Calculated properties

## CrRbCl3 [P-1, triclinic], at 300 kelvin
r2SCAN+U+rVV10 results
lattice thermal conductivity (a): 0.99 W/(m K)
lattice thermal conductivity (b): 0.49 W/(m K)
lattice thermal conductivity (c): 0.50 W/(m K)

## Sm2BaS4 [Pnma, orthorhombic], at 300 kelvin
r2SCAN+rVV10 results
lattice thermal conductivity (a): 1.7 W/(m K)
lattice thermal conductivity (b): 4.5 W/(m K)
lattice thermal conductivity (c): 2.2 W/(m K)

## kesterite copper zinc germanium sulfide, at 300 kelvin
r²SCAN results
lattice thermal conductivity (a): 8.3 W/(m K)
lattice thermal conductivity (b): 8.3 W/(m K)
lattice thermal conductivity (c): 8.2 W/(m K)

## Na6BeS4 [P63mc], at 300 K
r²SCAN results
lattice thermal conductivity: 2.0 W/(m K)
isotopically pure lattice thermal conductivity: 2.0 W/(m K)
lattice thermal conductivity in 100 nm grains: 1.6 W/(m K)
lattice thermal diffusivity: 1.1 mm²/s
isochoric heat capacity: 1.88 MJ/(m³ K)
heat capacity weighted anharmonic linewidth percent of frequency: 2.6